Ti3Pd2AuBN2 [P-3m1, #164], (0001) facet
functional: r2SCAN meta-GGA
fluorine adsorption energy calculated with the r²SCAN functional: 0.88 eV

NaCu6O8 [Fm-3m, #225], (111) facet, slab: large
functional: r2SCAN meta-GGA
fluorine adsorption energy calculated with the r²SCAN functional: 0.27 eV